TS3 (aqueous Si–Ge cleavage by HF₂⁻, SiHF₂-GeH₃ cluster model of SiGe), 3 further explicit waters, etchant at 1 mol/L, associative path; at this point: Si-Ge breaks
functional: ωB97M-V/SMD//B3LYP-D4
Si-Ge Wiberg bond order (bond to the leaving group): 0.19
partial charge on the central Si from IAO population analysis: 1.74 e
leaving Ge atom charge (IAO): -0.32 e

gaseous Ru(Me-amd)2, name: bis(N,N'-dimethylacetamidinato)ruthenium
functional: ωB97M-V//ωB97X-D3(BJ)
Ru 4d contribution to the hole orbital after ionisation without geometry relaxation: 76 %
Ru 5s contribution to the hole orbital after ionisation without geometry relaxation: 17 %
RMS radius of the orbital vacated by vertical ionization: 1.3 Å

amorphous ternary oxide containing indium and gallium in a mole ratio of 1 to 1, O atom (bonded to 1 In and 2 Ga at 1.84 to 2.18 Å), quenched sample no. 1, free of defects
functional: HSE06 on r2SCAN geometries
remark: such values missed their lab check; a learned potential made the glass
C_Q(¹⁷O): 5.66 MHz

Hf₀.₅Zr₀.₅O₂ in the monoclinic P21/c phase with cation-site fractions of 3.12% Al and 3.12% Y and a compensating O-site vacancy fraction of 1.56%, stress-free, Hf₁₅Zr₁₅AlYO₆₃ SQS supercell, one configuration
functional: r2SCAN+rVV10
remark: not checked against measurements
min(apc, bpc, cpc): 5.122 Å
pseudocubic lattice parameter bpc, with apc ≤ bpc ≤ cpc: 5.197 Å
longest edge of the pseudocubic cell: 5.268 Å

Sc-for-Al and O-for-N co-substitution pair at the (213̄0) 180° domain wall of wurtzite-structure AlN, stepped IDB* (a kink each 2½ cells), propagating through movement of those kinks, net defect charge +1, defect coordinates (0.333, 0.667, 0) and (0.333, 0.667, -0.5) referred to the cell of the nonpolar parent phase, one defect in each 82 Å² of wall
functional: r2SCAN+rVV10
shortest bond length of O in the energetically favored domain: 1.92 Å
Bader atomic charge of O in the domain where it is most stable: -1.72 e

a-Si₃N₄ with an areal density of 4.3 per nm² for NH₂ and 4.3 per nm² for NH, reaction N-H* + MoCp2H2 → N-MoH2(C5H5)* + CpH (MoCp2H2 = bis(cyclopentadienyl)dihydridomolybdenum) at a full inhibitor layer of acetylacetone (enol) (bound by Hacac + NH2* → C5H7O2* + NH3; 3.4 per nm²), less one molecule per cell,, 1.16 nm² surface unit cell
functional: r2SCAN+rVV10
remark: not checked against measurements; a spectator ligand has slipped on or left its metal; its edge-sharing tetrahedra may be unusually reactive; one patch of a glass that a learned potential made; the slab has a lower form
energy of the transition state with respect to the separated reactants: 2.63 eV
reaction barrier from the adsorbed state: 3.38 eV
shift of the transition-state energy by the inhibitor, inhibited less uninhibited surface, each at its best site: 1.23 eV

gas-phase dissociative electron attachment e⁻ + HfCpCl3 → HfCpCl2 + Cl⁻
functional: B2GP-PLYP-D3(BJ)//ωB97X-D3(BJ)
remark: not checked against measurements
reaction threshold energy from thermochemistry at 0 K: 1.59 eV

monoclinic (P21/c) Hf0.5Zr0.5O2 with Al on 6.25% of the cation sites and compensating vacancies on 1.56% of the O sites, clamped to the polar phase's (111) plane at +3% biaxial strain, in its own lowest orientation, one quasi-random Hf15Zr15Al2O63 cell
functional: r2SCAN+rVV10
mean net Bader charge of Al: 2.59 e
mean net Bader charge of Hf: 2.72 e
mean net Bader charge of Zr: 2.68 e
mean net Bader charge of O: -1.37 e

electron-induced ionization and fragmentation of an isolated HOCH₂CH₂OH molecule into a rearranged CH₂CH₂OH⁺ ion and a neutral OH fragment (2 outgoing electrons), parent molecule: ethylene glycol
functional: B2GP-PLYP-D3(BJ)//ωB97X-D3(BJ)
remark: this method's mean absolute error is over its lab check's limit
reaction threshold energy from thermochemistry at 0 K: 10.32 eV

As_Ti in TiSi₂(111) (C54 phase, Si-terminated, site depth 1.8 Å), c > b > a cell setting, As does not stay on the site when relaxed
functional: rev-vdW-DF2
remark: this method missed its lab check on pure metals; the clean surface is partly reconstructed; metastable, as the impurity lies lower away from the site
E_form(As_Ti) with respect to AsH₃(g) − 3/2 H₂(g) and solid Ti: 2.18 eV
impurity segregation energy, E(this site) − E(same site type 4.7 Å deep): -1.23 eV

aqueous species Si(OSiH₃)(OH)₂–CH₃, starting species, no attack yet on the dash-marked bond
functional: B3LYP-D4/C-PCM
length of the Si–C bond to the leaving group: 1.839 Å

the reaction N2H4* → 2 NH2* on Ru(0001) precovered with 1.3 (Cp) per nm², 1.59 nm² cell
functional: RPBE//rev-vdW-DF2
remark: any barrier to entering the layer is left out
ETS relative to the gas-phase reactant: -0.10 eV